| Compound | Space group | Method | Result |
|---|---|---|---|
| NaLiMn(CO3)(PO4) | P21 | r2SCAN+U | energy above hull 12 meV/atom; density 2.78 g/cm³ |
| Mg-Pd-Sn compound MgPd2Sn2 | Pmmn | r2SCAN | states at Fermi level with spin-orbit coupling 0.29 per eV per atom |
| Zr-Ag-In compound ZrAg3In | Cmcm | r2SCAN | permittivity at 633 nm (ε1) 1.4; permittivity at 633 nm (ε2) 20 |
| RbBaAg2Te4 (rubidium barium silver telluride) | I4mm | r2SCAN+rVV10 | energy of formation -0.87 eV per atom |
| Pd8Sn2P | C2/m | r2SCAN | electrons per atom (filled shells, Pd 4d) 9.3; band centre from the Fermi level (filled shells, Pd 4d) -3.06 eV; electrons per atom (filled shells, Sn 5s) 1.3; band centre from the Fermi level (filled shells, Sn 5s) -8.19 eV; electrons per atom (filled shells, Sn 5p) 2.6; band centre from the Fermi level (filled shells, Sn 5p) -3.98 eV |
| Cs3K2TlF6 (cesium potassium thallium fluoride) | C2/m | r2SCAN | electrons per atom (filled shells, Cs 5p) 5.9; band centre from the valence band top (filled shells, Cs 5p) -6.58 eV; electrons per atom (filled shells, K 3p) 6.0; band centre from the valence band top (filled shells, K 3p) -11.27 eV; electrons per atom (filled shells, Tl 6s) 1.8; band centre from the valence band top (filled shells, Tl 6s) -2.54 eV |
| KBa2PaS5 | Immm | r2SCAN+rVV10 | distance to the next valence band 0.37 eV |
| CaBi5 | Cmmm | r2SCAN+rVV10 | volume 30.8 Å³ per atom |